Computed values

wurtzite GaN co-doped with Li (12.5% of cation sites) and Nb (12.5% of cation sites), stress-free, one quasi-random Ga36Li6Nb6N48 cell by r²SCAN+rVV10 (remark: the gap is narrow, which makes responses unsure) → effective polar phonon frequency (perpendicular to c) 497 cm-1, effective polar phonon frequency (along c) 287 cm-1
wurtzite AlN with Li on 12.5% of the cation sites and Ta on 12.5% of the cation sites, stress-free, one quasi-random Al36Li6Ta6N48 cell by r²SCAN+rVV10 (remark: the gap is narrow, which makes responses unsure) → effective polar phonon frequency (perpendicular to c) 565 cm-1, effective polar phonon frequency (along c) 406 cm-1
tetragonal (P42/nmc) HfO2 doped with 18.8 at.% Ti (cation basis), stress-free, one quasi-random Hf26Ti6O64 cell by r²SCAN+rVV10 (remark: the tetragonal cell is distorted, and is tetragonal only on average; the cell is held, and may deform if free) → effective polar phonon frequency 211 cm-1
Ga-doped m-Hf0.5Zr0.5O2 (P21/c), 18.8 cat% Ga, with 4.69% compensating O vacancies, stress-free, one quasi-random Hf13Zr13Ga6O61 cell by r²SCAN+rVV10 (remark: the cell is held, and may deform if free) → effective polar phonon frequency 309 cm-1
P42/nmc tetragonal ZrO2, Nd on 6.25% of cation sites, compensating O vacancies on 1.56% of O sites, stress-free, one quasi-random Zr30Nd2O63 cell by r²SCAN+rVV10 (remark: the cell is held, and may deform if free) → effective polar phonon frequency 190 cm-1
P42/nmc tetragonal HfO2, Ca on 9.38% of cation sites, compensating O vacancies on 4.69% of O sites, stress-free, one quasi-random Hf29Ca3O61 cell by r²SCAN+rVV10 (remark: the tetragonal cell is distorted, and is tetragonal only on average; the cell is held, and may deform if free; nearer to cubic than to tetragonal) → effective polar phonon frequency 276 cm-1
tetragonal (P42/nmc) HfO2 with Er on 18.8% of the cation sites and compensating vacancies on 4.69% of the O sites, stress-free, one quasi-random Hf26Er6O61 cell by r²SCAN+rVV10 (remark: the tetragonal cell is distorted, and is tetragonal only on average; the cell is held, and may deform if free; nearer to cubic than to tetragonal) → effective polar phonon frequency 212 cm-1
Si-doped t-HfO2 (P42/nmc) with 3.12% cation substitution and 1.56% of O sites vacant, the vacancies left uncompensated, stress-free, one quasi-random Hf31SiO63 cell by r²SCAN+rVV10 (remark: the cell is held, and may deform if free) → effective polar phonon frequency 167 cm-1
cation–anion co-doped tetragonal HfO2 (P42/nmc) with Ta on 3.12% of cation sites and N on 1.56% of anion sites, stress-free, one quasi-random Hf31TaO63N cell by r²SCAN+rVV10 (remark: the tetragonal cell is distorted, and is tetragonal only on average; the cell is held, and may deform if free; the atoms moved further after the cell was relaxed, which leaves some stress) → effective polar phonon frequency 228 cm-1